DFT results

monoclinic hafnium oxide, Ti–S defect pair (Ti_Hf–S_O), charge -1, spin 1/2, on the O site with 3 Hf at a mean 2.08 Å, about C1 symmetry, nucleus: Ti with 5 O at 1.91 to 2.20 Å and 1 S at 2.31 Å, part of the defect and with the most spin / DD-PBE0 on HSE06 geometries / N↑ − N↓ in the atom's Voronoi cell: 0.885 electrons
diamond cubic Si in Fd-3m, Au on Si's site next to interstitial Cr, charge +1, spin 1, about C3v symmetry, nucleus: Au with 4 Si at 2.36 to 2.49 Å and 1 Cr at 2.59 Å, part of the defect, 2.59 Å from the atom with the most spin / DD-PBE0 on HSE06 geometries (remark: may be spin-contaminated) / N↑ − N↓ in the atom's Voronoi cell: -0.258 electrons
ordered Hf₀.₅Zr₀.₅O₂ in Pc, substitutional Y on the Hf site (Y_Hf), polar orthorhombic phase, Hf and Zr in alternate (001) planes, charge 0, spin 1/2, about C1 symmetry, nucleus: Y with 7 O at 2.15 to 2.43 Å, part of the defect, 4.66 Å from the atom with the most spin / PBEsol on HSE06 geometries (remark: a lower, rearranged state exists; the defect's images may have set the spin's place) / N↑ − N↓ in the atom's Voronoi cell: 0.003 electrons
HfSiO4 in I41/amd, Ni on Hf's site, charge -1, spin 3/2, about Cs symmetry, nucleus: Ni with 6 O at 1.99 to 2.13 Å, part of the defect and with the most spin / PBEsol on HSE06 geometries / N↑ − N↓ in the atom's Voronoi cell: 1.945 electrons
4H-silicon carbide, substitutional vanadium on the Si site, 4H polytype, charge -1, spin 1, on the quasi-cubic site of Si, about C3v symmetry, nucleus: Si with 4 C at 1.84 to 1.90 Å, 3.09 Å from the atom with the most spin, mean of 6 alike / DD-PBE0 on HSE06 geometries / N↑ − N↓ in the atom's Voronoi cell: 0.010 electrons
hexagonal La2O3 in P-3m1, Sc on La's site, charge -1, spin 1/2, about Cs symmetry, nucleus: Sc with 4 O at 2.00 to 2.02 Å, part of the defect, 3.52 Å from the atom with the most spin / DFT-HSE06 (remark: the cell is far too small for this state) / N↑ − N↓ in the atom's Voronoi cell: 0.011 electrons / atomic s spin population ρs (PAW sphere): 0.001 electrons / d-orbital spin population in the atom's PAW sphere: 0.011 electrons
zincblende gallium phosphide in F-43m, Te–Si defect pair (Te_P–Si_Ga), charge +1, spin 1/2, about C3v symmetry, nucleus: Ga with 4 P at 2.35 to 2.39 Å, 3.93 Å from the atom with the most spin, mean of 6 alike / r2SCAN on HSE06 geometries (remark: this charge is never the stable one) / N↑ − N↓ in the atom's Voronoi cell: 0.017 electrons
monoclinic zirconia in P2₁/c, Si–Si defect pair (Si_Zr–Si_Zr), charge -1, spin 1/2, about C1 symmetry, nucleus: Zr with 7 O at 2.07 to 2.26 Å, 3.37 Å from the atom with the most spin / DFT-HSE06 (remark: this charge is never the stable one) / N↑ − N↓ in the atom's Voronoi cell: 0.120 electrons / atomic s spin population ρs (PAW sphere): 0.009 electrons / p-orbital spin population in the atom's PAW sphere: 0.001 electrons / d-orbital spin population in the atom's PAW sphere: 0.081 electrons
C-type yttrium oxide, H–Zr defect pair (Hᵢ–Zr_Y), charge -1, spin 1/2, on the Y site with 6 O at a mean 2.28 Å, about C1 symmetry, nucleus: Y with 6 O at 2.25 to 2.36 Å, 3.78 Å from the atom with the most spin / DFT-HSE06 / N↑ − N↓ in the atom's Voronoi cell: 0.063 electrons / atomic s spin population ρs (PAW sphere): 0.001 electrons / p-orbital spin population in the atom's PAW sphere: 0.009 electrons / d-orbital spin population in the atom's PAW sphere: 0.031 electrons / atomic f spin population ρf (PAW sphere): 0.003 electrons
beta-silicon nitride in P6₃/m, substitutional Hg on the Si site (Hg_Si), charge +1, spin 3/2, about C1 symmetry, nucleus: Si with 4 N at 1.71 to 1.74 Å, 1.74 Å from the atom with the most spin, the lower in isotropic coupling's size of 2 such / PBEsol on HSE06 geometries (remark: the ground state is unsure) / N↑ − N↓ in the atom's Voronoi cell: 0.007 electrons